DFT results

Ni4AuCuSn2 (R-3m), Li substituting for Ni (next to 3 Au, 1 Cu, 6 Ni and 4 Sn), 1 in 16 by PBEsol => lattice constant a 4.240 Å, lattice constant c 20.96 Å, average distance from the dopant site to its 14 nearest neighbors 2.803 Å, change in average atomic volume 0.431 %
LaIr2 (Fd-3m), Cu substituting for Ir, 25% Cu by PBE => lattice constant a 7.690 Å, average distance from the dopant site to its 6 nearest neighbors 2.663 Å, change in average atomic volume -2.119 %
Ga4AlP5 (R3m) by LDA => lattice constant a 3.823 Å, lattice constant c 46.80 Å, density ρ 3.876 g/cm^3, mean nearest-neighbour distance 2.338 Å, shortest interatomic distance 2.335 Å
SnSi2Ge3 (P3m1), P substituting for Ge (next to 3 Si and 1 Sn), 16.7% P by PBE => lattice constant a 4.122 Å, lattice constant c 9.829 Å, average distance from the dopant site to its 4 nearest neighbors 2.460 Å, change in average atomic volume -1.424 %
PtSeTe (P3m1), bismuth atom occupying a tellurium lattice site, substituted fraction x = 1/9 by PBEsol => lattice constant a 3.919 Å, lattice constant c 4.965 Å, average distance from the dopant site to its 3 nearest neighbors 2.748 Å, change in average atomic volume 0.538 %
ferroelectric LiTaO3 (R3c) by r2SCAN => lattice constant a 5.137 Å, lattice constant c 13.80 Å; vs experiment: a = 5.153, c = 13.755 Å (rhombohedral)
Mg3ZnO4 (C2/m) by PBE => lattice constant a 10.01 Å, b 3.022 Å, lattice constant c 5.228 Å
tungsten hemiboride (I4/mcm) by PBEsol => lattice constant a 5.548 Å, lattice constant c 4.743 Å; vs experiment: a = 5.57, c = 4.75 Å (C16)
PtNiSi2 (P4mm) by PBEsol => lattice constant a 3.266 Å, lattice constant c 4.848 Å, density ρ 9.954 g/cm^3, mean nearest-neighbour distance 2.351 Å, shortest interatomic distance 2.304 Å
BaReO3 (Pm-3m) by PBE => lattice constant a 4.053 Å
HfZr3C4 (P4/mmm), tungsten atom occupying a zirconium lattice site (site 2 of 2), substituted fraction x = 1/12 by PBEsol => lattice constant a 3.273 Å, lattice constant c 9.263 Å, average distance from the dopant site to its 6 nearest neighbors 2.233 Å, change in average atomic volume -1.643 %
lead aluminate (Ama2), germanium atom occupying an aluminum lattice site, substituted fraction x = 1/12 by PBEsol => lattice constant a 8.511 Å, b 9.222 Å, lattice constant c 5.081 Å, average distance from the dopant site to its 4 nearest neighbors 1.771 Å, change in average atomic volume 0.417 %
SrCaHf2O6 (I-42m) by PBE => lattice constant a 5.710 Å, lattice constant c 8.281 Å, density ρ 7.141 g/cm^3, mean nearest-neighbour distance 2.174 Å, avg. distance from Hf to its 6 NNs 2.081 Å
Ga2Al3 (C2/m), Li substituting for Ga, 1 in 12 by PBE => lattice constant a 9.407 Å, b 2.908 Å, lattice constant c 7.164 Å, average distance from the dopant site to its 12 nearest neighbors 2.869 Å, change in average atomic volume -0.921 %
CuAu-ordered Ga2SbAs (P-4m2), Al substituting for Ga, 1 in 16 by PBE => lattice constant a 4.229 Å, lattice constant c 5.993 Å, average distance from the dopant site to its 4 nearest neighbors 2.591 Å, change in average atomic volume -0.015 %
frohbergite (iron ditelluride) by PBE => lattice constant a 5.246 Å, b 6.247 Å, lattice constant c 3.890 Å, density ρ 8.104 g/cm^3, mean nearest-neighbour distance 2.554 Å, shortest interatomic distance 2.554 Å; vs experiment: a = 5.26 Å (ε, oP6, on the paper's own axes), density = 8.067 g/cm³ (frohbergite, calculated from X-ray cell)